First-principles data

According to DFT (r2SCAN), Cs3RbV2O7 (space group C2/m) has a mean electron effective mass of 4.70 electron masses.
At the r²SCAN+U level, SrMnTaO5 (space group C2/c) shows a mean electron effective mass of 5.60 electron masses.
According to r²SCAN+rVV10, K2Ag2SnTe4 (space group Fmm2) has a mean electron effective mass of 0.38 electron masses.
According to r²SCAN+rVV10, Rb4Pa3NpS12 (space group Im-3m) has a mean electron effective mass of 1.60 electron masses.
According to r²SCAN+rVV10, AgIn5Te8 (space group C2) has a mean electron effective mass of 0.15 electron masses.
At the r²SCAN+U level, Fe2Ti3W(PO4)6 (space group P1) shows a mean electron effective mass of 38.00 electron masses.
At the r²SCAN+rVV10 level, C7H7NO6Zn (space group C2/c) shows a mean electron effective mass of 3.80 electron masses.
At the r²SCAN+U level, MnFe3Cr2(PO4)6 (space group P1) shows a mean electron effective mass of 10.00 electron masses.
According to DFT (r2SCAN), Sr2CaO3 (space group P-3m1) has a mean electron effective mass of 0.54 electron masses.
At the r²SCAN+rVV10 level, Al2GeBr8 (space group C2/m) shows a mean electron effective mass of 2.00 electron masses.
At the r²SCAN+rVV10 level, C8H14B2F8N2 (space group P2_1/c) shows a mean electron effective mass of 19.00 electron masses.
According to r²SCAN+rVV10, BaSr8As6 (space group R-3) has a mean electron effective mass of 0.56 electron masses.
At the r²SCAN+rVV10 level, Ag2(SH)Cl (space group P4mm) shows a mean electron effective mass of 0.36 electron masses.
At the DFT (r2SCAN) level, K3SrF7 (space group Cm) shows a mean electron effective mass of 27.00 electron masses.
According to DFT (r2SCAN), Cu4ZrSe4 (space group I-42m) has a mean electron effective mass of 0.52 electron masses.
According to DFT (r2SCAN), SrYCuSe2S (space group Cmcm) has a mean electron effective mass of 0.57 electron masses.